Formula; Space group; Case; Method; Change in total supercell magnetisation on introducing a vacancy [Bohr magnetons]
LiSr3Pd; P-1; neutral Sr vacancy; DFT-r2SCAN; 0.15
CrAlMgO4 spinel; No. 74; neutral O vacancy; DFT-r2SCAN; 0.00